monoclinic dicopper tin trisulfide, ε_[001] = -1%, uniaxial by MACE-MPA-0+D3(BJ) (machine-learned potential) (remark: without LO-TO splitting) -> maximum zone-center phonon frequency (no LO-TO splitting) 350 cm-1
Nb3Zn2In [P4/mmm] by LDA (remark: doubtful: it includes the strain energy of another functional's geometry) -> enthalpy of formation -0.04 eV per atom
Ga2ZnSnN4 [Pm] by PBEsol -> lowest zone-centre optic mode frequency (negative when imaginary) 101.7 cm-1
PbSi4C5 [R3m] by PET-OMat-S+D3(BJ) (machine-learned potential) -> bulk modulus B_0 178 GPa
ordered Hg0.2Zn0.8Te [I-4m2], [100]–[001] shear strain: +3.6% by HSE06 -> average distance from each atom to its closest neighbor 2.670 angstrom, shortest center-to-vertex distance in the Te coordination polyhedron 2.646 angstrom, maximum first-shell Te–neighbour separation r_max 2.822 angstrom
ordered In0.5Ga0.5Se0.75Te0.25 [Cm] by rVV10 -> cell volume per atom 29.6 Å3/atom
ordered HgS0.2Se0.8 [I4/mmm] by r2SCAN -> enthalpy of formation -0.09 eV per atom
Y2Rh3Zn [R-3m] by r2SCAN -> cell volume per atom 17.6 Å3/atom
Sn5Ge2Si3 [R3m], at 3 GPa by PBEsol -> average DOS within approximately ±0.2 eV of the Fermi level 0.198 states/eV per atom
ordered Hf0.5Zr0.5SnTe4 [I-4m2] by r2SCAN -> enthalpy of formation -0.38 eV per atom
NaAg3HfS4 [P-43m] by r2SCAN -> ε(0) 6.8
NiAl4Ga [P4/mmm] by PET-OMat-S (machine-learned potential) -> lowest zone-centre optic mode frequency (negative when imaginary) 131.5 cm-1
ordered Hg0.5Zn0.5Se [P-4m2], pressure: 4.5 GPa by Stillinger-Weber (force field) -> cell volume per atom 23.6 Å3/atom
HgPb2Sn2Te5 [Imm2] by SevenNet-l3i5 (machine-learned potential) -> lowest zone-centre optic mode frequency (negative when imaginary) -38.08 cm-1
CaCP2 [R-3m] by PET-MAD-S 1.6 (machine-learned potential) -> isotropic shear modulus μ (Hill approximation) 6.07 GPa, Hill-averaged Young's modulus 17.18 GPa, elastic modulus C11 35.63 GPa, elastic modulus C12 22.40 GPa, elastic modulus C13 32.71 GPa, elastic modulus C33 99.61 GPa
CuNi2Si [P4/mmm] by PBEsol -> bulk modulus B_0 218 GPa
TaMo2WN2 [P4mm] by SevenNet-l3i5 (machine-learned potential) -> cell volume per atom 12.4 Å3/atom
ordered In0.75Ga0.25P0.75As0.25 [Cm], (001) plane strained biaxially by +2.4%, remaining dimensions unchanged by PBEsol -> lowest zone-centre optic mode frequency (negative when imaginary) 51.97 cm-1
Li4HgP2 [R-3m] by PBE0 -> calculated E_g 1.73 eV
ordered Zn0.5Cd0.5S0.25Se0.5Te0.25 [Cm] by SevenNet-0 (machine-learned potential) -> cell volume per atom 27.0 Å3/atom
Pb6HfO8 [Fm-3m] by HSE06 -> calculated E_g 0.82 eV
ordered Ge0.25Si0.75 [I-42d], ε_[100] = -1.5%, uniaxial by PBEsol -> strain energy 1.652 meV per atom, uniaxial stress σ (positive in tension) -1.688 GPa
TlHHfF6 [P1] by r2SCAN (remark: doubtful) -> electron effective mass 0.77 m0
KLaSn2O6 [Imm2] by BEEF-vdW -> electron effective mass 0.41 m0
NiAuIn4 [P4/mmm] by PET-OMat-S (machine-learned potential) (remark: without LO-TO splitting) -> maximum zone-center phonon frequency (no LO-TO splitting) 169 cm-1
ZrHf2SSe5 [P3m1] by r2SCAN+rVV10 -> unit cell dimension a 3.746 angstrom, c lattice constant 18.43 angstrom, crystallographic density D_x 6.487 g/cm³, average distance from each atom to its closest neighbor 2.648 angstrom, shortest center-to-vertex distance in the Hf coordination polyhedron 2.667 angstrom, maximum first-shell Hf–neighbour separation r_max 2.667 angstrom
NiPtGe [F-43m] by SCAN -> average DOS within approximately ±0.2 eV of the Fermi level 0.528 states/eV per atom, mean Fermi speed 5.292 10⁵ m/s
Pt6Ag2B [Fm-3m] by r2SCAN -> cell volume per atom 15.0 Å3/atom
LaGe2NbO8 [I-4] by r2SCAN -> crystallographic density D_x 6.153 g/cm³, average distance from each atom to its closest neighbor 1.845 angstrom, unit cell dimension a 4.930 angstrom, c lattice constant 11.22 angstrom, average distance from the La site to its 8 nearest neighbors 2.443 angstrom
Ca3Sc2Os [P4/mmm] by HSE06 -> average DOS within approximately ±0.2 eV of the Fermi level 0.660 states/eV per atom
Au2In [Cmcm] by HSE06 (remark: without LO-TO splitting) -> maximum zone-center phonon frequency (no LO-TO splitting) 139 cm-1
In4AuSb5 [I-4] by r2SCAN+D3(BJ) -> average DOS within approximately ±0.2 eV of the Fermi level 0.359 states/eV per atom